When YRhGa3Ge (I4mm) is calculated with DFT-r2SCAN (remark: metallic, and in good metals electrons carry most of the heat), the bulk/shear modulus ratio is 2.16, the longitudinal sound velocity v_L is 4.67 km s⁻¹, the sound velocity v_T (shear mode) is 2.50 km s⁻¹, the average sound velocity is 2.79 km s⁻¹, the Debye temperature is 315 K and the κ_ph,min is 0.77 W m-1 K-1.

We ran DFT-r2SCAN on Zr3Pd3Sb4 (I-43d) and found that its principal EFG component V_zz at the Zr site is 2.15 ×10²¹ V/m², its η_Q(Zr) is 0.00, its Zr quadrupolar coupling constant C_Q (absolute value) is 9.15 MHz, its highest pure quadrupole resonance frequency of zirconium is 2.74 MHz, its principal EFG component V_zz at the Sb site is -11.6 ×10²¹ V/m² and its η_Q(Sb) is 0.00.

We ran DFT-r2SCAN on AgAu3Sn2 (Cmcm) and found that its Ag 4d PDOS at E_F (states/eV/Ag atom) is 0.037, its Au 5d PDOS at E_F (states/eV/Au atom) is 0.093, its Sn 5s PDOS at E_F (states/eV/Sn atom) is 0.071 and its Sn 5p PDOS at E_F (states/eV/Sn atom) is 0.54.

We ran DFT-r2SCAN on Bi2ZnO6 (P4_2/mnm) and found that its average atomic basin volume of bismuth from Bader analysis is 12.8 Å³, its average atomic basin volume of zinc from Bader analysis is 8.7 Å³ and its average atomic basin volume of oxygen from Bader analysis is 13.5 Å³.

When Mn5P (Cmmm) is calculated with DFT-r2SCAN, the cell volume per atom is 13 A^3/atom.

We ran DFT-r2SCAN on SrIr2CuGa4 (R-3m) and found that its 4p orbital population per Ga atom (occupied states) is 2.3 and its E_F-referenced center of mass of the occupied Ga 4p partial DOS is -3.77 eV.

When RbFeNpN3 (P-1) is calculated with DFT-r2SCAN, the cell volume per atom is 18 A^3/atom.

We ran DFT-r2SCAN on Ca2AuSn3 (Fmmm) and found that its imaginary part of the interband dielectric function at 3 eV is 15 and its imaginary part of the interband dielectric function at 5 eV is 6.1.